Computed values

Compound & Space group & System & Theory & Remark & Result \\
\hline
PbBi & #225 & - & PBE & doubtful: the k-mesh, or the interpolation on it, may be too coarse & density of states within about 0.2 eV of the Fermi level 0.779 states/eV per atom; mean Fermi velocity 12.28 10⁵ m/s \\
SiWO4 & Cmmm & on the lattice of SiGeO4 & revTPSS & doubtful & density of states within about 0.2 eV of the Fermi level 0.307 states/eV per atom \\